transition-state theory on optB88-vdW//r²SCAN+rVV10 gives the reaction HfCp(NMe2)3 → Hf(C5H5)(NMe2)2* + NMe2* (HfCp(NMe2)3 = (cyclopentadienyl)tris(dimethylamido)hafnium) at a full inhibitor layer of butylphosphonic acid (bound by BuPO3H2 → PC4H10O3* + ½ H2; 5.4 per nm²), less one molecule per cell, on clean W(110) surface (cell footprint 1.48 nm², gas pressure set to 10 Pa) (remark: not checked against measurements; a surface atom is drawn up, over an unknown barrier; from a constrained structure, not a true saddle; the inhibitors move aside, over an unknown barrier; the reference layer relaxed to a lower form; with estimated vibrations) a log10 of the rate constant of the reaction from the adsorbed state in s⁻¹ (250 °C) of -81.0.
r2SCAN meta-GGA predicts that Al2O3 (R-3c, rhombohedral) (corundum phase, under uniaxial tensile stress in the [10-10] direction) has a volume change (at 1% tensile strain) of 0.5 %, a volume change (at 2.5% tensile strain) of 1.3 %, a volume change (at 5% tensile strain) of 2.7 %, a volume change (at 7.5% tensile strain) of 4.1 %, a volume change (at 8.8% tensile strain) of 4.8 % and a volume change (at 10% tensile strain) of 5.5 %.
PBEsol ΔSCF on r²SCAN+rVV10 geometries predicts that a surface Hf atom (bonded to 6 O, and to N of the adsorbate; 1.3 Å below the adsorbate-free surface's top heavy atom) beside reacted trisilylamine (split into SiH3 (on O) and H6NSi2 (on Hf)) on bare (-111) surface of monoclinic HfO2 (adsorption density 0.76 nm⁻²) (remark: its lab check passed, but had no case like this; other products may be lower; less sure for a transition metal in a compound) has a core-level Hf 4f7/2 binding-energy shift (relative to the substrate's own line) of -0.24 eV.
r²SCAN+rVV10 predicts that the reaction N-H* + Hf(OtBu)4 → N-Hf(OtBu)3* + tBuOH (Hf(OtBu)4 = tetrakis(tert-butoxo)hafnium) at a full inhibitor layer of butanal (bound by butanal → C4H8O*; 0.9 per nm²) on amorphous Si3N4 with 4.3 NH2 and 4.3 NH per nm² (1.16 nm² cell) (remark: an unconfirmed saddle; one patch of a glass that a learned potential made; the slab has a lower form) has a reacting H-O distance at the transition state of 1.24 Å, a reacting Hf-N distance at the transition state of 2.34 Å, a reacting N-H distance at the transition state of 1.28 Å and a reacting Hf-O distance at the transition state of 2.29 Å.
r2SCAN meta-GGA predicts that a Zn atom (bonded to 5 O; 3.42 Å from the defect) at interstitial H (charge -1; as H on metal; nearest metals Zn at 1.6 Å, In at 2.1 Å, Zn at 2.6 Å, Zn at 3.2 Å and Zn at 3.2 Å) in In-Zn-O in the amorphous phase (In:Zn at. ratio 1:5) (remark: such values missed their lab check; a learned potential made the glass; usually not the lowest form at this charge) has a quadrupole coupling C_Q of ⁶⁷Zn of -20.5 MHz and a field-gradient asymmetry η of 0.73.
r²SCAN ΔSCF on r²SCAN+rVV10 geometries predicts that a Cl atom (bonded to Si, and to In of the surface) of intact adsorbed Si2Cl6 on pristine am-InGaZnO4 surface (adsorption density 0.86 nm⁻²) (remark: its lab check passed, but had no case like this; one small patch, and a learned potential made the glass; at best metastable, as a reacted form is lower) has a core-level Cl 2p3/2 binding energy (from the vacuum level of the adsorbate-free surface, calibrated to one measured line) of 205.83 eV.
transition-state theory on optB88-vdW//r²SCAN+rVV10 gives the reaction O-[C5H13O2Si]* + MoCl5 → O-MoCl4* + [C5H13O2Si]Cl at a full inhibitor layer of trimethoxy(propyl)silane (bound by Si(nPr)(OMe)3 + H* → SiC5H13O2* + CH4O; 2.8 per nm²) on amorphous SiO2 film surface with an areal OH density of 4.1/nm² (cell footprint 1.45 nm², gas pressure set to 10 Pa) (remark: not checked against measurements; an unconfirmed saddle; one patch of a glass that a learned potential made; the slab has a lower form; with estimated vibrations) a Arrhenius activation energy of the reaction from the adsorbed state (400 °C) of 2.30 eV, a log10 of the rate constant of the reaction from the adsorbed state in s⁻¹ (400 °C) of -5.0 and a log10 of the reaction probability per collision (400 °C) of -17.6.
ωB97M-V//ωB97X-D3(BJ) gives loss of NH2 from gas-phase TeCl(NH2)⁺ to form TeCl⁺ (remark: not checked against measurements) a dissociation energy at 0 K of 2.86 eV.
r²SCAN ΔSCF on r²SCAN+rVV10 geometries predicts that an N atom (in C2H6N; bonded to 2 C, and to 2 Mo of the surface) of the adsorbed product of the step SiMe3* → SiMe2* + Me* (earlier: SiMe3(NMe2) dissociates at its bond to NMe2) on bare Mo(110) (coverage 0.89 per nm²) (remark: not checked against measurements; the product may have lower forms) has a core-level N 1s binding-energy shift (relative to N bonded to 2 C and Si in gaseous SiMe3(NMe2), after adding the adsorbate-free surface's work function) of -0.65 eV, an initial-state part of the N 1s shift (relative to N bonded to 2 C and Si in gaseous SiMe3(NMe2), after adding the adsorbate-free surface's work function) of 2.29 eV and a final-state (screening) part of the N 1s shift (relative to N bonded to 2 C and Si in gaseous SiMe3(NMe2), after adding the adsorbate-free surface's work function) of -2.94 eV.
r²SCAN+rVV10 predicts that oxygen vacancy near the a-HfO2/a-In3GaZn2O8 interface (6.3 Å into the amorphous In3GaZn2O8 from interface 2, total charge 0, reaction: the O vacancy + H2 → 2 H on its cations) (remark: one path at one site in one model; may include a change elsewhere in the stack; not checked against measurements) has an energy of the initial state relative to the neutral site alone and H2 in the gas of 0.23 eV, an energy of the transition state relative to the neutral site alone and H2 in the gas of 0.92 eV and an energy of the final state relative to the neutral site alone and H2 in the gas of -0.09 eV.
PBEsol on HSE06 geometries predicts that a Zn–vacancy defect pair (Zn(Si)–V(Si)) in Si (charge -1, spin 1/2, about Cs symmetry, nucleus: Si with 4 Si at 2.35 to 2.36 Å, 3.98 Å from the atom with the most spin, mean of 2 alike) has a net spin on the atom (in its Voronoi cell) of 0.018 electrons.
detailed balance with unit sticking on RPBE//rev-vdW-DF2 gives AlH2Cp adsorbed on Al/Ni-terminated NiAl(110) (remark: the same calculation in rev-vdW-DF2 missed its lab check on binding energies; some starts fell apart, so it may be short-lived) a log10 of the desorption rate constant in s⁻¹ (200 °C) of 3.7, a log10 of the desorption rate constant in s⁻¹ (300 °C) of 6.0 and a log10 of the desorption rate constant in s⁻¹ (400 °C) of 7.5.
PBEsol on HSE06 geometries gives a F–vacancy defect pair (F(C)–V(C)) in 4H-SiC (4H polytype, charge +2, spin 1/2, on the quasi-cubic site of C and the quasi-cubic site of C, about C1 symmetry, nucleus: C with 4 Si at 1.87 to 1.89 Å, 1.87 Å from the atom with the most spin) an isotropic ¹³C hyperfine coupling a of 21.9 MHz, an axial ¹³C hyperfine coupling b (A∥ = a + 2b) of 5.15 MHz and a net spin on the atom (in its Voronoi cell) of 0.054 electrons.
BEEF-vdW on rescaled rev-vdW-DF2 geometries gives F in place of one Rh atom in the top plane of the Rh(111) surface (F relaxes off the site) (remark: the same calculation in rev-vdW-DF2 missed its lab check on pure metals) a substitution energy (F taken from gaseous HF minus ½ H2, Rh returned to solid Rh) of 1.01 eV and a segregation energy (from the like site 4.3 Å deep, negative if this site is favored) of -2.66 eV.
r²SCAN+rVV10 gives pseudomorphic zinc on palladium (100) (remark: this method missed its lab check on wetting; the slab's magnetism may be an artefact) an energy per atom to add monolayer 1 from the unstrained bulk metal (negative if it wets) of -1.06 eV, an energy per atom to add monolayer 2 from the unstrained bulk metal of 0.06 eV, a change in surface energy from the first monolayer, against the bulk metal of -2.25 J/m², a binding energy per atom of the first monolayer against free atoms (positive if bound) of 2.75 eV and an energy per atom to bury the first monolayer under the substrate's top layer of -0.33 eV.
DD-PBE0 gives an interstitial N2 molecule in amorphous In-Ga oxide (In:Ga = 1:5) (at a site beside a void where it rests at charge 0 as an N2 molecule, with N bonded to no metal, and N bonded to no metal, Fermi level at the conduction band minimum, against N2 gas) (remark: a learned potential made the glass; not checked against measurements; without dispersion; one site in one model) a formation energy (charge 0) of 1.88 eV.
rev-vdW-DF2 gives the conversion of acac* and O* into CH3C(O)CC(CH3)O* and OH* over Ir(111) (acac: acetylacetonate) a C-H distance in the transition state (breaking bond) of 1.28 Å, a H-O distance in the transition state (forming bond) of 1.40 Å, a magnitude of the transition state's imaginary frequency (rigid slab) of 821 cm-1, a net Bader charge on the adsorbate in the transition state of -1.03 e and a zero-point correction to the forward barrier of -0.11 eV.
r²SCAN+rVV10 predicts that a slab model of the orthorhombic Pca21 ZrO2 (001) surface (free-standing, 3 cation layers) (polarized along c, with OH⁻ and H⁺ bound to the positive and negative surfaces respectively, each at a coverage of 1 per 27 Å²) (remark: not checked against measurements) has a polar displacement in the film's middle as a share of the bulk's (along the bulk's direction) of 114 %, a polar displacement of the cations relative to the anions in the film's middle (in-plane magnitude) of 0.028 Å and a polar displacement of the cations relative to the anions in the film's middle (toward the positive face) of 0.330 Å.
r²SCAN-D4//ωB97X-D3(BJ) predicts that the gas-phase dissociation Si(nPr)F3 → SiF3 + nPr (remark: not checked against measurements) has a bond dissociation energy at 0 K of 3.86 eV.
ωB97M-V//ωB97X-D3(BJ) gives the product-side complex along the gas-phase abstraction path from TiF4 + SiH3 to TiF3 + SiH3F (spin doublet) (remark: not checked against measurements) an enthalpy at 298 K relative to the separated reactants of -137.6 kJ/mol.
r2SCAN meta-GGA gives Pca21-phase ZrO2 with Si on 6.25% of cation sites, the Si dopants taking adjacent cation planes normal to the polar phase's c axis in succession (zero stress, Zr30Si2O64 supercell, single domain, axis 1 ∥ long axis, axis 3 ∥ P (fluorite reference)) (remark: not checked against measurements) a piezoelectric constant e33 of -1.48 C/m², a piezoelectric constant e31 of -1.89 C/m², a piezoelectric constant e32 of -2.06 C/m², a piezoelectric constant e15 of -0.31 C/m² and a piezoelectric constant e24 of 0.73 C/m².
PBE0-D3(BJ) predicts that the gas-phase reaction Sr(iPrCp)2 → Sr(iPrCp) + iPrCp has a shortest Sr-C distance to the leaving ligand in the reactant of 2.768 Å, a longest Sr-C distance to the leaving ligand in the reactant of 2.788 Å, a total Wiberg-Mayer bond order to the leaving ligand of 0.33, a Bader charge on the leaving ligand in the reactant of -0.76 e and an electronic dissociation energy to unrelaxed fragments of 391 kJ/mol.
r²SCAN on r²SCAN+rVV10 geometries predicts that a surface Ru atom (bonded to 9 Ru, and to Ni of the adsorbate; level with the adsorbate-free surface's top heavy atom) beside the adsorbed product of the step Ni(CO)4 → Ni(CO)3* + CO* on clean Ru(0001) surface (adsorption density 0.99 nm⁻²) (remark: the product may have lower forms) has a Bader charge of Ru (ground state) of -0.03 e and a Bader charge of Ru (with the core hole, counting its charge) of -0.31 e.
HSE06 on r²SCAN geometries gives a hydroxyl's O at interstitial H (charge -1; with two electrons trapped on metals) in amorphous Ga-Zn oxide (Ga:Zn = 1:5) (remark: such values missed their lab check; a learned potential made the glass; some sites may ionize in a larger cell; most sites include a lasting rearrangement of the glass; most sites are probably less stable than at charge +1) a size of the quadrupole coupling C_Q of ¹⁷O (mean over 8 sites) of 5.38 MHz, a size of the quadrupole coupling C_Q of ¹⁷O (lowest of 8 sites) of 4.73 MHz, a size of the quadrupole coupling C_Q of ¹⁷O (highest of 8 sites) of 6.86 MHz and a scatter (1σ) of the size of the quadrupole coupling C_Q of ¹⁷O (over 8 sites) of 0.69 MHz.